| Crystal | Space group | Method | Remark | Result |
|---|---|---|---|---|
| In5P4Sb | Imm2 | r²SCAN | - | V/N 27.4 A^3/atom |
| SrCa5O6 | C2/m | HSE | - | computed smallest valence-to-conduction band gap at the same k-point 5.490 eV; directionally averaged hole effective mass (harmonic mean) 0.851 m_0 |
| SrLuAuS3 | Cmcm | r²SCAN | - | V/N 22.3 A^3/atom |
| V2Te | I4/mmm | GGA-PBEsol | doubtful | mean ρ0 × λ over crystal directions 9.937 10⁻¹⁶ Ω m² |